{"formula": "cubic dimagnesium germanide", "case": "under 0.5 GPa", "xc": "HSE06@PBE", "theoretical lowest direct bandgap [eV]": 1.788, "observed": "Mg2Ge (antifluorite, Fm-3m) at ambient pressure: smallest direct gap 1.64 eV (E0 transition at k = 0, tentative assignment, electroreflectance)"}